Formula, Space group, Case, Method, Remark, Result
second transition state in the aqueous cleavage of the Ge-H bond of Ge(OH)3-H by HF2⁻, -, "3 further explicit waters, etchant at 1 mol/L, associative path; at this point: Ge-H breaks and H transfer", ωB97M-V/SMD//B3LYP-D4, -, Ge-H Wiberg bond order (bond to the leaving group) 0.30; intrinsic atomic orbital charge on the central Ge 1.69 e; intrinsic atomic orbital charge on the leaving H -0.23 e
diamond-cubic germanium, No. 227, substitutional sodium (Na_{Ge}), r2SCAN with HSE06 band edges, an unsure finite-size correction; such peaks were too low in GaN; this method missed its lab check on levels, emission peak if radiative (hole capture at charge -3) 0.34 eV
unsupported 2-cation-layer slab model of the rutile (P42/mnm) TiO2 (100) surface, -, clean surface, r2SCAN+rVV10, "not checked against measurements; the film left that phase as it relaxed, and what it became depends on the search", excess stress per face along the cell's 2.95 Å edge (positive if tensile) 1.36 N/m; excess stress per face perpendicular to the cell's 2.95 Å edge (positive if tensile) 1.48 N/m; magnitude of the shear excess stress per face along the cell's 2.95 Å edge 0.03 N/m
Ta_2 cluster on the clean TiC(100) surface, -, "putative global minimum, unreacted with the surface", RPBE, the same calculation in r2SCAN+rVV10 missed its lab check, binding energy per atom against isolated adatoms (positive if bound) 0.31 eV; energy to detach one atom as an isolated adatom 0.62 eV; energy per atom relative to the bulk metal 2.15 eV; binding energy per atom against free atoms (positive if bound) 5.33 eV
metathesis reaction IrH(CO)4 + AlCl3 → IrCl(CO)4 + AlHCl2 in the gas phase, -, -, collision-limit rate theory on r2SCAN-D4//ωB97X-D3(BJ), "not checked against measurements; no saddle was found, and the real rate may be far lower; one step's saddle wasn't found in DFT", "log10 of an upper bound on the rate constant in cm³ molecule⁻¹ s⁻¹ (100 °C, high-pressure limit) -31.1; log10 of an upper bound on the rate constant in cm³ molecule⁻¹ s⁻¹ (200 °C, high-pressure limit) -26.4; log10 of an upper bound on the rate constant in cm³ molecule⁻¹ s⁻¹ (300 °C, high-pressure limit) -23.3; log10 of an upper bound on the rate constant in cm³ molecule⁻¹ s⁻¹ (400 °C, high-pressure limit) -21.2"
ordered Hf0.5Zr0.5O2, No. 7, "germanium-for-hafnium substitution (Ge_{Hf}), ordered alloy, lowest-energy configuration for each charge state", hybrid DFT (HSE06), not checked against measurements, "lowest principal value of the elastic dipole (positive if it expands the crystal) (charge -2, Fermi level at the valence band top) 8.8 eV; middle principal value of the elastic dipole (positive if it expands the crystal) (charge -2, Fermi level at the valence band top) 13.0 eV; highest principal value of the elastic dipole (positive if it expands the crystal) (charge -2, Fermi level at the valence band top) 18.0 eV"
the aqueous cleavage of the Si-N bond of Si(NH2)2F-NHSiH3 (a cluster model of silicon nitride) by water (helped by ethylenediamine), -, "3 further explicit waters, etchant at 1 mol/L, an alternative to the lowest path found, associative path", ωB97M-V/C-PCM//B3LYP-D4, this method missed its lab check; ωB97M-V's Si-N barriers are far below those from measured etch rates, Gibbs energy barrier at 25 °C (largest rise from the reactants or any minimum reached first) 68.5 kJ/mol
a-InGaZnO (In:Ga:Zn = 2:1:3), -, "Zn atom (bonded to 5 O; to 4 O without the defect; 2.99 Å from the defect) at an O vacancy holding one H (charge -1; as H on metal; the missing O was bonded to 2 In, 1 Ga and 1 Zn; nearest metals In at 2.1 Å, Zn at 2.1 Å, Ga at 2.1 Å, In at 2.2 Å and Zn at 3.3 Å)", DFT (r2SCAN), "such values missed their lab check; a learned potential made the glass; metals trap two of the electrons, and in HSE06 such forms are almost never as stable as charge +1; includes a lasting rearrangement of the glass", quadrupole coupling C_Q of ⁶⁷Zn -22.6 MHz; field-gradient asymmetry η 0.76
reaction Ir(hfac)* + O* → Ir(CF3C(O)CC(CF3)O)* + OH* on Ir(211), -, hfac: hexafluoroacetylacetonate, harmonic transition-state theory on RPBE//rev-vdW-DF2, -, "log10 of the forward rate constant in s⁻¹ (200 °C, per site at unit coverages) 0.5; log10 of the forward rate constant in s⁻¹ (300 °C, per site at unit coverages) 2.8; log10 of the forward rate constant in s⁻¹ (400 °C, per site at unit coverages) 4.4; log10 of the backward rate constant in s⁻¹ (300 °C, per site at unit coverages) 2.0"
amorphous In-Ga-Zn oxide (In:Ga:Zn = 1:4:1), -, "O atom (bonded to 1 In and 2 Ga at 1.87 to 2.18 Å), defect-free, quenched sample 1", LAK on r2SCAN geometries, such values missed their lab check; a learned potential made the glass, quadrupole coupling C_Q of ¹⁷O 5.42 MHz
wurtzite GaN with B on 16.7% of the cation sites, -, "(0001) film at +3% biaxial strain, one quasi-random Ga40B8N48 cell, uniform polarization reversal through the layered hexagonal structure", DFT (LDA), the same calculation in r2SCAN+rVV10 missed its lab check; real films switch at far lower fields, intrinsic coercive field from the path's steepest slope (forward) 37.4 MV/cm; intrinsic coercive field from the path's steepest slope (backward) 37.5 MV/cm
elementary step CH3OH* + * → CH3* + OH* on Si-terminated NbSi2(10-12), -, -, harmonic transition-state theory on RPBE//rev-vdW-DF2, "a structure isn't fully relaxed; a lower path, on which other bonds change too, may exist", "log10 of the forward rate constant in s⁻¹ (200 °C) 4.8; log10 of the forward rate constant in s⁻¹ (300 °C) 6.4; log10 of the forward rate constant in s⁻¹ (400 °C) 7.5; log10 of the backward rate constant in s⁻¹ (300 °C, per site at unit coverages) -8.3; log10 of the reaction probability per collision from the gas (300 °C) -9.7"
WOI3 adsorbate on the silicon-terminated (112) face of tetragonal-phase WSi2, -, -, r2SCAN+rVV10//rev-vdW-DF2, "the same calculation in rev-vdW-DF2 missed its lab check; the surface itself rearranges; some starts fell apart, so it may be short-lived", "adsorption energy (negative if bound) -4.09 eV; formation energy (against W(s), HI(g), H2O(g) and H2(g)) -4.52 eV"
Cu(CH3C(O)CHC(CH2)O)* → Cu* + CH3C(O)CHC(CH2)O* on Cu(111), -, -, r2SCAN+rVV10//rev-vdW-DF2, the same calculation in rev-vdW-DF2 missed its lab check, activation barrier from the adsorbed reactant 0.64 eV
solid C6H20N4Si (SMILES CN(C)N[Si](C)(C)NN(C)C), -, "molecular crystal, sp. gr. P-1, Z(primitive) = 2", r2SCAN+rVV10//rev-vdW-DF2, the same calculation in rev-vdW-DF2 missed its lab check on differences between like compounds; melting and decomposition are ignored; a very soft mode may overstate the entropy and pressure, log10 of the vapor pressure in Pa (-25 °C) -1.1; log10 of the vapor pressure in Pa (25 °C) 2.1; log10 of the vapor pressure in Pa (75 °C) 4.4; sublimation temperature at a vapor pressure of 1 Torr 299 K
HfO2/SiO2:N/Si(001), -, O atom (bonded to 1 Si at 1.62 Å and 1 Hf at 1.97 Å with an angle of 129°; 1.0 Å into the amorphous HfO2 from the SiO2/HfO2 interface nearest the channel's lower face) in a stack, r2SCAN ΔSCF on HSE06 geometries, atoms' shifts narrowly missed their lab check; one small model of the interface; a final state kept from drawing electrons into an empty level; includes this model's interface dipole, core-level O 1s binding-energy shift (relative to the mean line inside the amorphous SiO2 on the channel's upper face) -0.76 eV
WBr3 + O⁺ + 2e⁻ channel in the electron ionization of gas-phase WOBr3, -, -, ωB97M-V//ωB97X-D3(BJ), not checked against measurements, thermochemical threshold energy at 0 K 20.68 eV
reduced-density amorphous InGaZnO4 (ρ = 5.24 g cm⁻³), -, "In atom (bonded to 5 O; to 6 O without the defect; 2.06 Å from the defect) at an O vacancy holding one H (charge -1; as H on metal; the missing O was bonded to 2 In and 2 Zn; nearest metals In at 1.7 Å, Zn at 1.8 Å, In at 2.1 Å, Zn at 2.3 Å and Ga at 3.4 Å)", LAK on r2SCAN geometries, "such values missed their lab check, which had only other elements; a learned potential made the glass; it may ionize in a larger cell; metals trap two of the electrons, and in HSE06 such forms are almost never as stable as charge +1", quadrupole coupling C_Q of ¹¹⁵In -216 MHz
"O_i defect in amorphous In-Ga-Zn oxide, cation ratio In:Ga:Zn = 5:1:6", -, "at a site where it rests at charge 0 as a peroxide ion, with O bonded to Zn at 1.97 Å, Zn at 1.99 Å, and O bonded to In at 2.15 Å, In at 2.24 Å", DD-PBE0, "a learned potential made the glass; not checked against measurements, and a related check on crystals missed; a single hole may be bound too weakly; one site in one model", transition level below conduction band (0/-1) 0.29 eV; transition level below conduction band (-1/-2) 1.21 eV; transition level above valence band (0/-1) 2.68 eV; transition level above valence band (-1/-2) 1.75 eV
Y2O3 model cluster Y(OH)2(H2O)-OY(OH)2(H2O) at the second intermediate of its yttrium–oxygen bond cleavage by H3PO4 in aqueous medium, -, "3 further explicit waters, etchant at 1 mol/L, a path on which the metal first binds the new group; at this point: with the bond whole and a new group other than water on the metal", B3LYP-D4/C-PCM, -, Y-O distance (bond to the leaving group) 2.266 Å
clean (0001) facet of Ru, -, "reaction IMe → C5H7N2* + H* (by C-H scission; IMe = 1,3-dimethylimidazol-2-ylidene), 1.01 nm² of surface per supercell", RPBE//r2SCAN+rVV10, r2SCAN+rVV10 missed its lab check on barriers, activation barrier (from the adsorbed state) 0.21 eV; transition-state energy (relative to the separated reactants) -0.56 eV
reaction AlH3(N(CH3)3)* → AlH3* + N(CH3)3* on Al/Ni-terminated NiAl(110) precovered with 6.4 Cl per nm², -, slab area 0.94 × 10⁻¹⁴ cm² per cell, RPBE//rev-vdW-DF2, "the layer rearranges into a higher form than its reference, and a lower one may exist; the search may have missed a lower arrangement of the layer; only an estimate, as no saddle converged", activation barrier from the adsorbed reactant 1.18 eV
Si_Al substitutional defect at the coincidence-site interface of RuAl(110) and Ta-terminated WC-structured TaN(0001), -, "one impurity atom per 1.51 nm², near-coincidence match of 6:10 surface cells, in-plane rotation 24.7°, misfit accommodated by straining TaN 1.6% and -0.5%", RPBE, "not checked against measurements; an idealized interface, with no sites tried inside the TaN", segregation energy from a substitutional site in bulk RuAl (negative if bound) (most stable site) -0.23 eV
diamond cubic silicon, -, "substitutional germanium neighboring substitutional selenium (Ge_{Si}–Se_{Si}), charge +2, atom: Si with 3 Si at 2.35 to 2.36 Å and 1 Se at 2.49 Å, 2.5 Å from the defect", r2SCAN ΔSCF, such values missed their lab check; one k-point can split like atoms by about 0.3 eV; the frozen core may make Si's shifts 10 to 20% too large, initial-state part of the Si 2p shift (relative to the perfect crystal) 1.48 eV
"(Al, Ta) co-doped rutile TiO2 with 1 Al and 1 Ta on Ti sites in 16 formula units", -, "lowest arrangement found, stress-free, space group Fmmm, the ideal rutile cell's axes a ≤ b, single domain at 0 K and fixed strain", r2SCAN+rVV10 with PBEsol's Born charges and ε∞, this method missed its lab check; undoped rutile TiO2 comes out much too soft, permittivity between fields of ±1 MV/cm (along c) 213; polarization induced by 1 MV/cm (along c) 18.79 μC/cm²; energy density stored at 1 MV/cm (along c) 8.69 J/cm³
imidazole adsorbed on α-cristobalite SiO2(101) with 2.4 OSiMe3 and 2.4 OH per nm², -, associative (non-dissociative) adsorption at 0.61 nm⁻², r2SCAN+rVV10, one of several forms of this termination, deformation energy of the surface 0.25 eV; deformation energy of the adsorbate 0.01 eV; interaction energy of the deformed adsorbate and surface -1.13 eV; nonlocal dispersion term of the adsorption energy -0.33 eV
Laves phase Cu3Mg2Si, -, -, hybrid DFT (HSE06), not checked against measurements, ballistic conductance per area (across the (0001) plane) 0.635 ×10¹⁵ S/m²; ballistic conductance per area (across the (10-10) plane) 0.386 ×10¹⁵ S/m²; ballistic conductance per area (across the (11-20) plane) 0.399 ×10¹⁵ S/m²; ballistic conductance per area (across the (10-11) plane) 0.475 ×10¹⁵ S/m²; ballistic conductance per area (mean over all planes) 0.499 ×10¹⁵ S/m²
the aqueous equilibrium [In(C3H3O4)(H2O)5]²⁺ ⇌ [In(C3H2O4)(H2O)4]⁺ + H2O + H⁺, -, "ligand, in any protonation state: malonate", r2SCAN-D4/SMD//B3LYP-D4 with no outer waters and a literature proton hydration energy, the same calculation in ωB97M-V/SMD missed its lab check; the method's mean absolute error on like measurements is 4.0 log units, pKa at 25 °C -0.5
zinc-blende aluminum antimonide, -, -, PBEsol (partly with r2SCAN force constants) + 3- and 4-phonon and isotope scattering, not checked against measurements, mean phonon scattering rate at 300 K (0.5 THz) 1.7 ns⁻¹; mean phonon scattering rate at 300 K (1 THz) 3.0 ns⁻¹; mean phonon scattering rate at 300 K (1.5 THz) 17 ns⁻¹; mean phonon scattering rate at 300 K (2 THz) 35 ns⁻¹; mean phonon scattering rate at 300 K (3 THz) 35 ns⁻¹
SbCl2 + F⁺ + 2e⁻ channel in the electron ionization of gas-phase SbFCl2, -, -, ωB97M-V//ωB97X-D3(BJ), not checked against measurements, thermochemical threshold energy at 0 K 22.02 eV
"a-SiC:H (42 at.% H, Si40C44H60)", -, "reaction Si-CH3 + HF → Si-F + CH4 of one molecule with one Si-CH3 bond, at one 1.88 Å bond picked as typical, with the attacked Si bonded to 4 C, and the leaving C to 3 H and 1 Si at angles of 106°, 108° and 120° to the bond, in the product", r2SCAN+rVV10, the glass is a bond-switching model, Bader charge of the attacked Si 2.93 e; Bader charge of the molecule's F -0.87 e
the gas-phase reaction Te(OH) → Te + OH, -, -, ωB97M-V//PBE0-D3(BJ), not checked against measurements; spin-orbit coupling is treated only roughly, bond dissociation enthalpy at 298 K 249.3 kJ/mol; Gibbs energy of reaction at 298 K and 1 bar 218 kJ/mol; Gibbs energy of reaction at 500 K and 1 bar 196 kJ/mol; Gibbs energy of reaction at 700 K and 1 bar 173 kJ/mol